Calculated properties

orthorhombic BNH5Br (space group Cmc21) by HSE12 → calculated direct gap Eg,dir 7.082 eV, optical transition energy (median) 11.38 eV
orthorhombic PbHg3SeTe3 (space group Pmm2) by r2SCAN meta-GGA → calculated direct gap Eg,dir 0.987 eV
PtS (space group P42/m), +2% biaxial strain in the (100) plane by CAM-B3LYP → calculated direct gap Eg,dir 4.013 eV; vs expt.: PtS (tetragonal, B17, P42/mmc): band gap = 0.64 eV (polycrystal, thermal gap, p-type)
orthorhombic ordered Al2Se2Te0.5S0.5 (space group Pmm2), +3% (100) biaxial strain, out-of-plane dimension fixed by HSE06 hybrid DFT → calculated direct gap Eg,dir 3.164 eV
triclinic C6H16B2Cl4N2 (space group P-1) by HSE06+D3 → calculated direct gap Eg,dir 7.531 eV
triclinic Cd4ZnHgS6 (space group P1) by r2SCAN meta-GGA → calculated direct gap Eg,dir 1.294 eV
monoclinic TaNbO5 (space group Pm) by DFT (PBEsol) → calculated direct gap Eg,dir 2.549 eV
rhombohedral PbSrSTe (space group R3m) by WC → calculated direct gap Eg,dir 1.560 eV
tetragonal InO (space group P41212) by HSE06 hybrid DFT → calculated direct gap Eg,dir 3.686 eV
C9H5N (space group P-1), -1.5% biaxial strain in the (001) plane by non-SCC DFTB+LJ (tight binding) → calculated direct gap Eg,dir 3.928 eV
tetragonal AgCuAl2S4 (space group I-42m), pressure: 10 GPa by HSE06 hybrid DFT → calculated direct gap Eg,dir 3.072 eV, reciprocal of the direction-averaged inverse hole effective mass 0.598 m_0
orthorhombic Na2SeO4 (space group Cmcm) by DFT-LDA → calculated direct gap Eg,dir 3.542 eV
beta-GeS2 (space group P21/c) by r2SCANh+SOC → calculated direct gap Eg,dir 3.414 eV
orthorhombic InAl2Sb3 (space group Imm2) by r2SCAN meta-GGA → calculated direct gap Eg,dir 1.271 eV
triclinic C10H12As2O4 (space group P-1) by rVV10 → calculated direct gap Eg,dir 3.715 eV
orthorhombic SiSe2 (space group C2221) by HSE06+D3(BJ) → calculated direct gap Eg,dir 2.694 eV